First-principles data

According to ωB97M-V//r2SCAN+rVV10, the etch step (*Si)SiF3 + HF(g) → *SiH + SiF4(g) (HF breaking the last Si-Si back bond) on Si(111), with one H on each top Si atom (1.15 nm² cell) (remark: not checked against measurements) has an E_ads before reaction (negative = bound) of -0.21 eV, a reaction energy ΔE = E(separated products) − E(separated reactants) of -1.23 eV, an energy change from the separated reactants to the products as adsorbed, desorption not included of -1.35 eV and a reaction energy of the product desorption step of 0.12 eV.
According to PBE0-D3(BJ)/SMD//B3LYP-D4 with 12 explicit outer waters, the aqueous equilibrium [FeCl3(H2O)3]⁻ + Cl⁻ ⇌ [FeCl4]²⁻ + 3 H2O (remark: the same calculation in ωB97M-V/SMD missed its lab check; the method's mean absolute error on like measurements is 2.2 log units) has a decadic logarithm of the complexation constant at 25 °C of -2.8.
At the r2SCAN+rVV10 level, the reaction C6H9* + H2 → hexyne + H* at a full inhibitor layer of 3-hexyne (bound by hexyne → C6H9* + ½ H2; 3.2 per nm²) on clean (0001) surface of ruthenium (1.57 nm² cell) (remark: this method missed its lab check on layers' densities and losses; a barrierless path may exist; a higher saddle may lie on the way) shows an apparent barrier (transition state vs. separated reactants) of -0.48 eV and a largest on-path barrier, referenced to a local minimum along the path of 0.48 eV.
According to r2SCAN, Cl on O's site in amorphous InGaZnO4 (at an O site originally bonded to Ga at 1.82 Å, Zn at 2.01 Å, In at 2.11 Å, Fermi level at the conduction band minimum, against ½Cl2 and ½O2) (remark: a learned potential made the glass; not checked against measurements; one site in one model; the ion has left its site, so it's more like an interstitial near a neutral vacancy) has a formation energy in charge state -1 of 2.97 eV.